compound, case, functional, remark, result
a-SiO₂ (4.1 OH/nm²), "reaction O-[C3H9Si]* + Ru(dmpd)2 → O-Ru(dmpd)* + [C3H9Si]dmpd (Ru(dmpd)2 = bis(2,4-dimethylpentadienyl)ruthenium) at a full inhibitor layer of (dimethylamino)trimethylsilane (bound by SiMe3(NMe2) + H* → SiC3H9* + C2H7N; 2.8 per nm²), less one molecule per cell,, A = 1.45 nm², P = 10 Pa", transition-state theory on r2SCAN+rVV10, "not checked against measurements; from a constrained structure, not a true saddle; one patch of a glass that a learned potential made; the final products' energy is unknown; the slab has a lower form; with estimated vibrations", "log10 of the net turnover frequency in s⁻¹ at 150 °C, neglecting competing reactions -27.3; log10 of the net turnover frequency in s⁻¹ at 250 °C, neglecting competing reactions -22.3; log10 of the net turnover frequency in s⁻¹ at 350 °C, neglecting competing reactions -18.9"
Ru(0001) (clean surface), "reaction Ru(cymene)(chd) → C16H21Ru* + H* (by C-H scission; Ru(cymene)(chd) = (1,3-cyclohexadiene)(p-cymene)ruthenium) at a full inhibitor layer of bis(dimethylamino)dimethylsilane (bound by SiMe2(NMe2)2 → SiC6H17N2* + ½ H2; 1.9 per nm²), less one molecule per cell,, A = 1.57 nm², P = 10 Pa", transition-state theory on r2SCAN+rVV10, "not checked against measurements; a spectator ligand has slipped on or left its metal; assumes that the H is carried off; from a constrained structure, not a true saddle; the top may be a constrained point on the way into the layer; with estimated vibrations", "log10 of the net turnover frequency in s⁻¹ at 150 °C, neglecting competing reactions 1.6; log10 of the net turnover frequency in s⁻¹ at 250 °C, neglecting competing reactions 1.7; log10 of the net turnover frequency in s⁻¹ at 350 °C, neglecting competing reactions 1.1"
a-Al₂O₃ (7.2 OH/nm²), "reaction O-[C4H12NSi]* + AlMe2(OiPr) → O-AlMe(OiPr)* + [C4H12NSi]Me (AlMe2(OiPr) = isopropoxodimethylaluminium) at a full inhibitor layer of bis(dimethylamino)dimethylsilane (bound by SiMe2(NMe2)2 + H* → SiC4H12N* + C2H7N; 1.8 per nm²), A = 1.11 nm², P = 10 Pa", transition-state theory on optB88-vdW//r2SCAN+rVV10, not checked against measurements; one patch of a glass that a learned potential made; the slab has a lower form; with estimated vibrations, "log10 of the net turnover frequency in s⁻¹ at 150 °C, neglecting competing reactions -19.3; log10 of the net turnover frequency in s⁻¹ at 250 °C, neglecting competing reactions -13.1; log10 of the net turnover frequency in s⁻¹ at 350 °C, neglecting competing reactions -10.2"
a-HfO₂ (6.7 OH/nm²), "reaction [C4H9N]H* + HfCp(NMe2)3 → [C4H9N]Hf(C5H5)(NMe2)2* + HNMe2 (HfCp(NMe2)3 = (cyclopentadienyl)tris(dimethylamido)hafnium) at a full inhibitor layer of butylamine (bound by BuNH2 + OH* → C4H10N* + H2O; 4.2 per nm²), A = 1.19 nm², P = 10 Pa", transition-state theory on r2SCAN+rVV10, not checked against measurements; a higher saddle may lie on the way; one patch of a glass that a learned potential made; with estimated vibrations, "log10 of the net turnover frequency in s⁻¹ at 150 °C, neglecting competing reactions -33.3; log10 of the net turnover frequency in s⁻¹ at 250 °C, neglecting competing reactions -28.3; log10 of the net turnover frequency in s⁻¹ at 350 °C, neglecting competing reactions -24.9"
Mo(110) (clean surface), "reaction [C6H5N]H* + MoO2Br2 → [C6H5N]MoO2Br* + HBr at a full inhibitor layer of aniline (bound by aniline → C6H6N* + ½ H2; 2.6 per nm²), A = 1.54 nm², P = 10 Pa", transition-state theory on rev-vdW-DF2//r2SCAN+rVV10, not checked against measurements; with estimated vibrations, "log10 of the net turnover frequency in s⁻¹ at 250 °C, neglecting competing reactions -7.7; log10 of the net turnover frequency in s⁻¹ at 400 °C, neglecting competing reactions -6.3; log10 of the net turnover frequency in s⁻¹ at 550 °C, neglecting competing reactions -5.3"
wurtzite CoO(0001) with 5.7 bridging OH per nm² (a model of cobalt's native oxide), "reaction [C2H3O2]* + Ru(tmm)(CO)3 → [C2H3O2]Ru(tmm)(CO)2* + CO (Ru(tmm)(CO)3 = tricarbonyl(trimethylenemethane)ruthenium) at a full inhibitor layer of acetic acid (bound by AcOH + OH* → C2H3O2* + H2O; 5.7 per nm²), less one molecule per cell,, 1.40 nm² cell, gas at 10 Pa", transition-state theory on r2SCAN+rVV10, not checked against measurements; an unconfirmed saddle; with estimated vibrations, "log10 of the net turnover frequency in s⁻¹ at 150 °C, neglecting competing reactions -27.4; log10 of the net turnover frequency in s⁻¹ at 250 °C, neglecting competing reactions -22.4; log10 of the net turnover frequency in s⁻¹ at 350 °C, neglecting competing reactions -19.0"
"Cu₂O(100) surface bearing 5.6 bridging OH groups per nm², representing the native oxide of copper", "reaction [C5H7O2]* + MoCl5 → Cl* + [C5H7O2]MoCl4* at a full inhibitor layer of acetylacetone (enol) (bound by Hacac + OH* → C5H7O2* + H2O; 2.8 per nm²), less one molecule per cell,, A = 1.43 nm², P = 10 Pa", transition-state theory on r2SCAN+rVV10, "not checked against measurements; its electronic state is in doubt; other bonds change too; the product can fall back, so it assumes a further step that takes 1 s; with estimated vibrations", "log10 of the net turnover frequency in s⁻¹ at 250 °C, neglecting competing reactions -13.2; log10 of the net turnover frequency in s⁻¹ at 400 °C, neglecting competing reactions -10.3; log10 of the net turnover frequency in s⁻¹ at 550 °C, neglecting competing reactions -8.4"
Co(0001) (clean surface), "reaction MoCl5 → MoCl4* + Cl* at a full inhibitor layer of acetylacetone (enol) (bound by Hacac → C5H7O2* + ½ H2; 2.7 per nm²), less one molecule per cell,, A = 1.47 nm², P = 10 Pa", transition-state theory on r2SCAN+rVV10, "not checked against measurements; the product can fall back, so it assumes a further step that takes 1 s; with estimated vibrations", "log10 of the net turnover frequency in s⁻¹ at 250 °C, neglecting competing reactions -2.9; log10 of the net turnover frequency in s⁻¹ at 400 °C, neglecting competing reactions -2.3; log10 of the net turnover frequency in s⁻¹ at 550 °C, neglecting competing reactions -1.8"